Task: estimate the PBEsol result for a KLaC2O6(010) slab (No. 8) (10.4 Å thick film).
Answer: mean distance to the nearest neighbour 1.536 Å, distance between the film's outermost nuclei 9.623 Å and shortest distance between two atoms 1.246 Å

Task: estimate the LDA result for a (11-20) slab of InGaN2 (about 8 Å thick, orientation given in the ordered crystal's axes, with yttrium in place of the outermost indium).
Answer: mean distance to the nearest neighbour 1.958 Å, height between the outermost atoms 7.208 Å and distance from a replaced site to the nearest atom of the rest of the film 2.149 Å

Task: estimate the PBE result for a face-centered cubic cobalt(311) slab (13.8 Å thick film).
Answer: mean distance to the nearest neighbour 2.444 Å, distance between the film's outermost nuclei 12.50 Å and shortest distance between two atoms 2.395 Å

Task: estimate the PBEsol result for a rutile iridium dioxide(001) slab (4.7 Å thick film).
Answer: mean distance to the nearest neighbour 1.905 Å, distance between the film's outermost nuclei 3.097 Å and shortest distance between two atoms 1.880 Å

Task: estimate the r2SCAN+D3(BJ) result for a 2D sheet of black arsenic (layer count 2).
Answer: mean distance to the nearest neighbour 2.469 Å, height between the outermost atoms 7.918 Å and mean spacing of the layers 5.541 Å

Task: estimate the PBE result for a wurtzite zinc(II) oxide(10-10) slab (No. 186) (5.7 Å thick film).
Answer: mean distance to the nearest neighbour 1.896 Å, distance between the film's outermost nuclei 3.865 Å and shortest distance between two atoms 1.874 Å

Task: estimate the PBE result for the (11-20) surface of B2NP (R3m) (8.7 Å film).
Answer: mean distance to the nearest neighbour 1.637 Å, distance between the film's outermost nuclei 8.133 Å and shortest distance between two atoms 1.486 Å

Task: estimate the r2SCAN result for the (001) surface of W2Ag (Fmmm) (13.9 Å film).
Answer: mean distance to the nearest neighbour 2.714 Å, distance between the film's outermost nuclei 11.78 Å and shortest distance between two atoms 2.714 Å

Task: estimate the r2SCAN result for an AlGaN2(100) slab (No. 115) (7.9 Å thick film).
Answer: mean distance to the nearest neighbour 1.866 Å, distance between the film's outermost nuclei 6.316 Å and shortest distance between two atoms 1.784 Å

Q: What does PBE give for the (11-20) surface of YCd2 (P6/mmm) (5.0 Å film)?
A: The mean distance to the nearest neighbour is 3.137 Å, the distance between the film's outermost nuclei is 3.013 Å and the shortest distance between two atoms is 3.116 Å.

Q: What does PBEsol give for a TiTa(100) slab (No. 65) (9.7 Å thick film)?
A: The mean distance to the nearest neighbour is 2.737 Å, the distance between the film's outermost nuclei is 7.892 Å and the shortest distance between two atoms is 2.701 Å.

Task: estimate the PBE result for a L12 Fe3Pt(111) slab (8.6 Å thick film).
Answer: mean distance to the nearest neighbour 2.620 Å, distance between the film's outermost nuclei 6.487 Å and shortest distance between two atoms 2.598 Å